Computed values

Formula	System	Theory	Remark	Result
an O vacancy with added 2 F near the interface of amorphous HfO2 on amorphous In3GaZn2O8	0.1 Å into the amorphous HfO2 from interface 1	DFT-r2SCAN	one site in one model; a lower structure may be missing; not checked against measurements	binding energy against dissociation into 2 free F atoms (positive = bound), at EF = EV of amorphous In3GaZn2O8 6.69 eV; passivation energy gain relative to 2 free F atoms (positive = bound), for a midgap Fermi level in a-In3GaZn2O8 7.87 eV; total binding energy with respect to 2 isolated F atoms (positive = stable), Fermi level at the a-In3GaZn2O8 conduction band edge 9.06 eV
an O vacancy with added 2 F near the interface of HfO2/SiO2 on Si0.75Ge0.25(001) strained to Si	0.1 Å into the amorphous SiO2 from interface 1, the upper (001) face of Si0.75Ge0.25 against SiO2	HISS	one site in one model; not checked against measurements	Eb relative to 2 free F atoms (positive if bound), at fixed charge q = 0 9.62 eV; binding energy (positive if bound) relative to 2 free F atoms (Fermi level at the VBM of Si0.75Ge0.25) 9.62 eV; binding energy (positive if bound) relative to 2 free F atoms (Fermi level at mid-gap of Si0.75Ge0.25) 9.62 eV; binding energy (positive if bound) relative to 2 free F atoms (Fermi level at the CBM of Si0.75Ge0.25) 9.62 eV
V_O + 2 F near the a-Al2O3/a-InGaZnO4 interface	d_int = 2.5 Å (in a-InGaZnO4, from interface #2)	DFT-r2SCAN	one site in one model; a nearby site is lower; a lower state of another sort isn't counted; a lower structure may be missing; not checked against measurements	binding energy against dissociation into 2 free F atoms (positive = bound), at EF = EV of amorphous InGaZnO4 6.62 eV; passivation energy gain relative to 2 free F atoms (positive = bound), for a midgap Fermi level in a-InGaZnO4 8.13 eV
oxygen vacancy with 2 incorporated fluorine atoms near the interface of monoclinic HfO2(001) on amorphous SiO2	defect depth 0.2 Å from interface 1, host m-HfO2	DFT-r2SCAN	one site in one model; a lower electronic state wasn't relaxed; includes a wider rearrangement of the stack; not checked against measurements	Eb relative to 2 free F atoms (positive if bound), at fixed charge q = -2 11.80 eV
V_O + 2 F near the a-SiO2/a-InGaZnO4 interface	d_int = 2.2 Å (in a-InGaZnO4, from interface #2)	DFT-HSE06	one site in one model; the defect moves or rebonds away from this site; an unsure charge correction; a lower structure may be missing; not checked against measurements	binding energy against dissociation into 2 free F atoms (positive = bound), at EF = EV of amorphous InGaZnO4 3.47 eV; passivation energy gain relative to 2 free F atoms (positive = bound), for a midgap Fermi level in a-InGaZnO4 6.09 eV; total binding energy with respect to 2 isolated F atoms (positive = stable), Fermi level at the a-InGaZnO4 conduction band edge 8.72 eV
O vacancy with 2 added F atoms near the amorphous Al2O3/bixbyite In2O3(001) interface	d_int = 1.2 Å (in a-Al2O3, from interface #1)	DFT-r2SCAN	one site in one model; a lower structure may be missing; not checked against measurements	binding energy (positive if bound) relative to 2 free F atoms (Fermi level at the VBM of bixbyite In2O3) 5.96 eV; binding energy (positive if bound) relative to 2 free F atoms (Fermi level at mid-gap of bixbyite In2O3) 7.63 eV; binding energy (positive if bound) relative to 2 free F atoms (Fermi level at the CBM of bixbyite In2O3) 9.29 eV
O vacancy with added 2 F near the interface of SiO2 on the polar faces of GaN	depth 0.7 Å in a-SiO2 from interface 1 with the Ga face (0001) of GaN	HISS	one site in one model; not checked against measurements	Eb relative to 2 free F atoms (positive if bound), at fixed charge q = 0 11.09 eV; binding energy (positive if bound) relative to 2 free F atoms (Fermi level at the VBM of GaN) 6.63 eV; binding energy (positive if bound) relative to 2 free F atoms (Fermi level at mid-gap of GaN) 10.69 eV; binding energy (positive if bound) relative to 2 free F atoms (Fermi level at the CBM of GaN) 10.91 eV
an O vacancy with added 2 F near the interface of amorphous HfO2 on amorphous InGaZnO4	0.0 Å into the amorphous HfO2 from interface 1	DFT-r2SCAN	one site in one model; includes a wider rearrangement of the stack; not checked against measurements	Eb relative to 2 free F atoms (positive if bound), at fixed charge q = +1 9.74 eV; Eb relative to 2 free F atoms (positive if bound), at fixed charge q = 0 9.88 eV